Computed values

At the RPBE//r2SCAN+rVV10 level, the etch step (*O)3SiF + HCl(g) + H2O(g) → (*O)2SiClF + *OH + H2O(g) (HCl breaking the Si-O back bond, with H2O as the proton's relay) on a-SiO₂ surface with OH coverage of 4.1 nm⁻² (Si site with initial bond lengths Si-F 1.58 Å and Si-O 1.60, 1.61, 1.63 Å, breaking the 1.63 Å bond, 1.45 nm² cell) (remark: not checked against measurements; one patch of a glass that a learned potential made; one site of one small amorphous model; the reference surface relaxed to a lower form; the surface is metastable, as it has a lower form) shows an energy of co-adsorption of both molecules prior to reaction (exothermic negative) of -0.13 eV, an E_rxn (non-interacting products minus non-interacting reactants) of -0.64 eV, an energy of the separated products relative to the separated reactants for the best site found of -0.76 eV, a reaction energy from separated reactants to adsorbed products of -0.97 eV and an E_des of the gaseous product of 0.33 eV.